Computed values

La4Hg3Ga (R-3m) | DFT (r2SCAN) | lowest zone-center optical phonon frequency (negative if imaginary): 33.03 1/cm
Zr2PdCu (P4/mmm) | DFT (PBEsol) | lowest zone-center optical phonon frequency (negative if imaginary): 82.17 1/cm
kesterite Cu2ZnGeS4 (I-4) | MACE-MPA-0+D3(BJ) (machine-learned potential) | lowest zone-center optical phonon frequency (negative if imaginary): 76.93 1/cm
Mn₂PtGe (P4/mmm), -2.4% uniaxial strain along [100] | SevenNet-0 (machine-learned potential) | lowest zone-center optical phonon frequency (negative if imaginary): -62.88 1/cm
Al₂Ga₂SbAs₃ (Pmm2) | DFT (PBEsol) | lowest zone-center optical phonon frequency (negative if imaginary): 53.71 1/cm
Pb₃Sn₃SeS₅ (Cm), +1.5% biaxial strain in the (100) plane | hybrid DFT (HSE06) | lowest zone-center optical phonon frequency (negative if imaginary): 37.77 1/cm
Nb₃Ga₂ (P4/mbm) | hybrid DFT (HSE06) | lowest zone-center optical phonon frequency (negative if imaginary): 106.1 1/cm
SnSi3 (P-4m2), at 2 GPa | PBEsol+SOC | lowest zone-center optical phonon frequency (negative if imaginary): 78.76 1/cm
Pb₃Hg₂Se₃Te₂ (Cm) | DFT (r2SCAN) (remark: doubtful: this method may have relaxed the cell to another structure than the given one) | lowest zone-center optical phonon frequency (negative if imaginary): 17.59 1/cm
Ta2Pd (P4/nmm), at 2 GPa | DFT (PBEsol) | lowest zone-center optical phonon frequency (negative if imaginary): 83.22 1/cm
InAl₅AsSb₅ (P3m1), at 1.5 GPa | DFT (r2SCAN) | lowest zone-center optical phonon frequency (negative if imaginary): 31.80 1/cm
ZnSc₂SeS₃ (Cm), on the lattice of ZnGa2SeS3 | DFT (r2SCAN) | lowest zone-center optical phonon frequency (negative if imaginary): 62.71 1/cm | direction-averaged optical dielectric constant: 6.127 | directionally averaged long-wavelength refractive index: 2.475
FrKBr2 (R-3m), on the lattice of FrKCl2 | DFT (PBEsol) | lowest zone-center optical phonon frequency (negative if imaginary): 65.80 1/cm | direction-averaged optical dielectric constant: 2.962 | directionally averaged long-wavelength refractive index: 1.721 | refractive index difference n_e − n_o: 0.017
La₂GaCoO₆ (R3̄), on the lattice of La2InGaO6 | DFT (r2SCAN) | lowest zone-center optical phonon frequency (negative if imaginary): -438.7 1/cm
TiP₂O₆F₂ (P3̄m1), -1.5% biaxial strain in the (0001) plane | r²SCAN+D3(BJ) | lowest zone-center optical phonon frequency (negative if imaginary): -105.5 1/cm
Ba₂LaRuO₆ (P1̄) | PET-OMat-S (machine-learned potential) (remark: not the ground state) | lowest zone-center optical phonon frequency (negative if imaginary): 35.72 1/cm
Sn₂TiSiO₆ (R3) | r²SCAN+rVV10 | lowest zone-center optical phonon frequency (negative if imaginary): 117.4 1/cm
antiperovskite Ba₃SnO | DFT (PBEsol) | lowest zone-center optical phonon frequency (negative if imaginary): 39.25 1/cm
SiTe2 (Ibam), +1.5% biaxial strain in the (001) plane, other dimensions held | r²SCAN+D3(BJ) | lowest zone-center optical phonon frequency (negative if imaginary): 40.01 1/cm
Zr2Ni2Sn (Cmmm), -0.75% biaxial strain in the (010) plane | hybrid DFT (HSE06) | lowest zone-center optical phonon frequency (negative if imaginary): 94.57 1/cm
L12 TiCo₃ (Pm3̄m), -3.6% biaxial strain in the (111) plane | DFT (r2SCAN) (remark: doubtful) | lowest zone-center optical phonon frequency (negative if imaginary): 191.8 1/cm
SiGe₇ (P4̄m2), -3% uniaxial strain along [110] | hybrid DFT (HSE06) | lowest zone-center optical phonon frequency (negative if imaginary): 74.30 1/cm
Y₄AsP₂Se (P2/m), -0.75% biaxial strain in the (001) plane | DFT (r2SCAN) | lowest zone-center optical phonon frequency (negative if imaginary): 104.7 1/cm
TaNbP₂ (Pmm2), +1.5% biaxial strain in the (010) plane, other dimensions held | DFT (r2SCAN) | lowest zone-center optical phonon frequency (negative if imaginary): 81.33 1/cm
InTi₂C (R3m), on the lattice of MgTi2C | DFT (r2SCAN) | lowest zone-center optical phonon frequency (negative if imaginary): 79.34 1/cm
Cu₂HgSiSeS₂Te (Cm) | hybrid DFT (HSE06) | lowest zone-center optical phonon frequency (negative if imaginary): 22.76 1/cm
WSiGe (P3₂12) | DFT (r2SCAN) | lowest zone-center optical phonon frequency (negative if imaginary): 129.7 1/cm
CaY2SnO6 (R3) | DFT (r2SCAN) | lowest zone-center optical phonon frequency (negative if imaginary): 151.2 1/cm
SnGeSe4 (C2/m), +0.75% biaxial strain in the (100) plane | r²SCAN+D3(BJ) | lowest zone-center optical phonon frequency (negative if imaginary): 69.57 1/cm
3C-aluminum nitride, +1.5% uniaxial strain along [111] | DFT (r2SCAN) | lowest zone-center optical phonon frequency (negative if imaginary): 647.7 1/cm | directionally averaged lattice thermal conductivity κ_L at room temperature: 286.5 W/m·K | basal-plane (⊥ c) lattice thermal conductivity at room temperature: 290.1 W/m·K | lattice thermal conductivity in the c direction at room temperature: 279.2 W/m·K | directionally averaged lattice thermal conductivity at room temperature without isotope scattering: 286.9 W/m·K [experiment: unstrained AlN (2H, P63mc): thermal conductivity = 2.85 W/(cm K); unstrained AlN (P63mc): thermal conductivity = 180 W/(m K) (ceramic, sintered); unstrained AlN (wurtzite, P63mc): thermal conductivity = 2.85 W/(cm K) (300 K, highest measured value)]
CsGeTeS₂ (P1) | DFT (r2SCAN) | lowest zone-center optical phonon frequency (negative if imaginary): 31.28 1/cm | direction-averaged optical dielectric constant: 4.986 | directionally averaged long-wavelength refractive index: 2.233
Sr2Bi3 (Immm) | DFT (r2SCAN) | lowest zone-center optical phonon frequency (negative if imaginary): 42.94 1/cm